First-principles data

When Ti3V3Ir2 intermetallic (Pmm2) is calculated with DFT-r2SCAN, the shear modulus is 90.0 GPa, the Young's modulus is 236 GPa, the Poisson ratio is 0.31, the density is 9.76 g/cm³, the hydrostatic bulk modulus is 207 GPa and the universal anisotropy index is 0.16.